GeSc2SeTe3 [R3m] | r²SCAN+rVV10 | formation energy: -1.1 eV per atom
Sb2SSe2 [C2/m] | PET-MAD-S 1.6+D3(BJ) (machine-learned potential) | highest zone-centre vibration of the computed cell: 232.7 cm⁻¹
AgYSeS [P3m1] | r²SCAN+SOC | formation energy: -1.5 eV per atom
Co6Zn3SnPb2 [Immm] | r2SCAN | formation energy: 0.3 eV per atom